Simulation summary

* germanium-I, substitutional Ag atom (Ag(Ge)), in its lowest form at each charge: DFT-HSE06 (remark: the spin is unsure) ΔE^f (q = 0, hydrostatic, ΔV/V0 = -1.5%) 45 meV, ΔE^f (q = 0, hydrostatic, ΔV/V0 = +1.5%) -45 meV, change in defect formation energy at -1% strain under uniaxial stress along [110] for charge state 0, most favorable orientation 16 meV, change in defect formation energy at +1% strain under uniaxial stress along [110] for charge state 0, most favorable orientation -22 meV
* Ga-Zn-O in the amorphous phase (Ga:Zn at. ratio 2:1), O atom (bonded to 3 Ga; 3.09 Å from the defect) at an O vacancy holding one H (charge -1; as H on metal; the missing O was bonded to 3 Ga; nearest metals Ga at 1.5 Å, Ga at 2.0 Å, Zn at 2.7 Å, Ga at 2.8 Å and Zn at 3.4 Å): DFT-r2SCAN (remark: such values missed their lab check; a learned potential made the glass; metals trap two of the electrons) ¹⁷O NMR quadrupolar coupling parameter C_Q 5.26 MHz, quadrupolar asymmetry 0.42
* surface step CH2C(O)CHC(O)O* + O* → CHC(O)CHC(O)O* + OH* on the (100) face of rhodium: harmonic transition-state theory on optB88-vdW//rev-vdW-DF2 (remark: the same calculation in rev-vdW-DF2 missed its lab check on barriers) log₁₀(k1/s⁻¹), forward step, per site with θ = 1 for each adsorbed reactant, T = 200 °C -0.7, log₁₀(k1/s⁻¹), forward step, per site with θ = 1 for each adsorbed reactant, T = 300 °C 1.6, log₁₀(k1/s⁻¹), forward step, per site with θ = 1 for each adsorbed reactant, T = 400 °C 3.2, log10 of the reverse rate coefficient in s⁻¹ per surface site at 300 °C, for unit coverages of the reacting species 4.0
* 4H-SiC(000-1) surface with every top-layer C capped by one H, after 9.2 H per nm² are exchanged for Br, reaction H(surface) + HBr(g) → Br(surface) + H2(g), 0.98 nm² cell: RPBE//r2SCAN+rVV10 (remark: r2SCAN+rVV10 missed its lab check on metals; a rebuilt layer, which a real surface needn't reach; on the hexagonally stacked one of this polytype's two terraces) cumulative average reaction energy up to this coverage, starting from zero 1.74 eV, avg. reaction energy, initial coverage 6.1 nm⁻², final coverage as stated 2.82 eV
* Mo(C6H6)2* → Mo(C6H6)* + C6H6* on Si-terminated Mo5Si3(110): harmonic transition-state theory on optB88-vdW//rev-vdW-DF2 (remark: the same calculation in rev-vdW-DF2 missed its lab check on barriers; the path may rise further; only an estimate, as no saddle converged) log₁₀ of the forward rate constant kf (s⁻¹) at 200 °C -9.7, log₁₀ of the forward rate constant kf (s⁻¹) at 300 °C -5.6, log₁₀ of the forward rate constant kf (s⁻¹) at 400 °C -2.8, log10 of the reverse rate coefficient in s⁻¹ per surface site at 300 °C, for unit coverages of the reacting species -22.4, log10 of the reactive uptake coefficient per gas-surface collision at T = 300 °C -12.0
* monoclinic hafnium oxide, Ti–H complex (Ti(Hf)–H(i)), net spin 1 μB at charge 0 and 0 μB at charge -1, in a metastable form at charge 0: DFT-HSE06 (remark: one charge is never the lowest (negative U); a lower electronic state was found; one vibration describes it poorly; the host also self-traps holes; such values missed their lab check) emission linewidth at 0 K for hole capture by the -1 charge state 0.54 eV
* Ga-Zn-O in the amorphous phase (Ga:Zn at. ratio 1:1), 13 O atoms (those within 4 Å of the defect) at an O vacancy holding one H (charge +1; as H on metal; the missing O was bonded to 1 Ga and 2 Zn; nearest metals Zn at 1.6 Å, Zn at 1.9 Å, Ga at 2.8 Å, Ga at 3.2 Å and Ga at 3.4 Å): DFT-r2SCAN (remark: not checked against measurements; a learned potential made the glass; includes a lasting rearrangement of the glass; without the cell's charged background, about 0.2 eV higher per unit of positive charge) average initial-state O 1s BE shift vs. the same atoms in the defect-free cell 0.03 eV
* interstitial C near the interface of nitrided SiO2 on the polar faces of 4H-SiC, 5.6 Å into the amorphous SiO2 from interface 2, the C face, (000-1), of 4H-SiC against nitrided SiO2, bonded to 2 O + 1 Si at charge +2, bonded to 1 O + 2 Si at charge -2, Fermi level at the VBM of 4H-SiC, against graphite: DFT-r2SCAN (remark: one site in one model; includes a wider rearrangement of the stack; its rebonding leaves an atom further out short of a bond; involves a charge that breaks a bond of the interface's own; the defect moves or rebonds away from this site; not converged with the cell's size; not checked against measurements) defect formation energy E_f for q = -1 6.25 eV
* Ti2AlC [#194], MAX-phase structure, in tension along [2-1-10], other stresses relaxed: DFT-r2SCAN (remark: not checked against measurements) critical engineering strain εc at peak tensile stress 20 %
* bixbyite indium oxide [#206], substitutional Zn impurity at the In site (Zn(In)), C2-symmetric In site, neutral, 1 unpaired electron: DFT-HSE06 (remark: its small supercell probably lowers the symmetry) shortest Zn–O distance around Zn (×2) 2.09 angstrom, radial force constant kr between Zn and each of its 2 nearest O neighbours 1.8 eV/Å², distance from Zn to each of its 3rd to 4th closest O neighbors 2.13 angstrom, k_stretch(Zn–O) for the 3rd–4th nearest O 1.8 eV/Å², interatomic distance r between Zn and its 5th–6th closest O atoms 2.21 angstrom, k_stretch(Zn–O) for the 5th–6th nearest O 0.0 eV/Å²
* 2H-aluminum nitride, Hf–vacancy complex (Hf(Al)–V(N)), charge -1, spin 1/2, about C1 symmetry, nucleus: Al with 3 N at 1.93 to 1.96 Å, 2.84 Å from the atom with the most spin: PBEsol on HSE06 geometries ²⁷Al CQ -5.22 MHz, atomic spin population (Voronoi partitioning) 0.139 electrons
* GaN(0001) surface with Cl at three-quarter coverage with respect to the top Ga layer, one impact of a neutral 25 eV Kr atom, incident along the normal, on a line that passes 1.42 Å from Cl 1.8 Å above the top and 0.16 Å from Ga 0.1 Å below the top, slab at 0 K, depths below the host's highest atom, negative above it: r2SCAN molecular dynamics (remark: one trajectory, not a mean) nearest-neighbor distance of the projectile at t = 1.3 fs 3.79 angstrom, nearest-neighbor distance of the projectile at t = 9.8 fs 3.20 angstrom, nearest-neighbor distance of the projectile at t = 18.4 fs 2.65 angstrom, nearest-neighbor distance of the projectile at t = 27.1 fs 2.22 angstrom, nearest-neighbor distance of the projectile at t = 38.2 fs 2.16 angstrom, nearest-neighbor distance of the projectile at t = 51.4 fs 2.23 angstrom
* a-In–Ga–Zn–O with cation ratio In:Ga:Zn = 2:3:1, Ga atom (neighbours O at 1.80, 1.82, 1.90 and 1.92 Å; nearest metal In at 3.00 Å), defect-free, quenched sample 3: LAK ΔSCF on r2SCAN geometries (remark: not checked against measurements; a learned potential made the glass) gallium 2p core-level binding energy minus its mean value in the film without defects 0.02 eV
* a Si vacancy near the interface of SiO2 on Si0.75Ge0.25(110) strained to Si, 2.9 Å into the Si0.75Ge0.25 from interface 1, at a site bonded to 2 Ge + 2 Si: TASK (remark: one site in one model; one charge is only metastable; includes a wider rearrangement of the stack; its rebonding leaves an atom further out short of a bond; not converged with the cell's size; the same calculation in HSE06 missed its lab check) defect transition level (+1/0) above EV of Si0.75Ge0.25 -0.39 eV
* gas-phase dissociative ionization e⁻ + SiMe3(nBu) → SiMe3⁺ + nBu + 2 e⁻: CCSD(T)//ωB97X-D3(BJ) (remark: not checked against measurements) 0 K thermochemical threshold energy 10.09 eV
* hydroxylated α-Al2O3(0001), with 15.3 bridging OH per nm², O atom (in a molecule with no bond to the surface; bonded to C; one of 2 alike) of intact adsorbed CoCp(CO)2, coverage 0.73 per nm²: HSE06 ΔSCF on r2SCAN+rVV10 geometries (remark: not checked against measurements) core-level O 1s binding-energy shift (relative to O bonded to C in gaseous CoCp(CO)2) -0.71 eV
* Pd2Si [P-62m], Al migration by the vacancy mechanism, on Pd's site, paired with a vacancy of Pd: PBEsol on r2SCAN geometries (remark: the same calculation in r2SCAN missed its lab check) diffusion activation energy at constant vacancy concentration 1.12 eV
* gaseous ScCl3(PMe3), name: trichloro(trimethylphosphine)scandium: binary-encounter-Bethe (BEB) theory on Hartree-Fock orbitals with an ωB97M-V threshold (remark: not checked against measurements) total EI cross section (100 eV) 23.0 Å², total EI cross section (200 eV) 17.9 Å², total EI cross section (500 eV) 10.4 Å², total EI cross section (1000 eV) 6.24 Å²
* gas-phase protolysis of the rhodium amidinate Rh(Me-amd)(CO)2 by PH3 to give Rh(PH2)(CO)2 + HMe-amd, HMe-amd: N,N'-dimethylacetamidine, Me-amd: N,N'-dimethylacetamidinate: ωB97M-V//ωB97X-D3(BJ) quantum tunnelling correction factor at 100 °C from the Eckart model for the highest transition state 1, quantum tunnelling correction factor at 200 °C from the Eckart model for the highest transition state 1, quantum tunnelling correction factor at 300 °C from the Eckart model for the highest transition state 1, quantum tunnelling correction factor at 400 °C from the Eckart model for the highest transition state 1
* fluorinated bixbyite Y2O3(111), with 3.1 bridging F per nm², etch step *YF2 + *O + HF(g) + HF(g) → *YF2-F + *O-H + HF(g) (HF splitting its H-F bond over YF2 and O, with a second HF as the proton's relay), 1.94 nm² cell: r2SCAN+rVV10 interatomic distance between the newly bonded Y and F atoms in the product 2.10 angstrom, interatomic distance between the newly bonded O and H atoms in the product 0.98 angstrom
* indium substituting for aluminum near the interface of amorphous Al2O3 on amorphous InGaZnO4, 0.4 Å into the amorphous Al2O3 from interface 2, at a site bonded to 4 O: DFT-r2SCAN (remark: one site in one model; shallow levels aren't counted) q for E_VBM ≤ EF ≤ E_CBM in a-InGaZnO4 0.00 e
* reaction Co(CH3CH(CH3)NC(CH2)NCH(CH3)CH3)(iPr-amd)* → Co(iPr-amd)* + CH3CH(CH3)NC(CH2)NCH(CH3)CH3* on Co/Si-terminated CoSi2(110), iPr-amd: N,N'-diisopropylacetamidinate: harmonic transition-state theory on r2SCAN+rVV10//rev-vdW-DF2 (remark: the same calculation in rev-vdW-DF2 missed its lab check on barriers; no saddle was found on the path) log₁₀ of the forward rate constant kf (s⁻¹) at 200 °C 13.0, log₁₀ of the forward rate constant kf (s⁻¹) at 300 °C 13.1, log₁₀ of the forward rate constant kf (s⁻¹) at 400 °C 13.1, log10 of the reverse rate coefficient in s⁻¹ per surface site at 300 °C, for unit coverages of the reacting species -12.1
* gas-phase dissociation Ge(hmds)(OH) → Ge(hmds) + OH, hmds: bis(trimethylsilyl)amido: ωB97M-V//ωB97X-D3(BJ) (remark: not checked against measurements) energy required to break the bond at T = 0 K 4.38 eV
* Co substituting for Sc at the Σ5 (310)[001] symmetric tilt grain boundary in L12 Al3Sc, 0.95 solute atoms per nm²: DFT-r2SCAN (remark: not checked against measurements) ΔE_seg, most stable site, referenced to the like site in bulk Al3Sc (negative for binding) -1.58 eV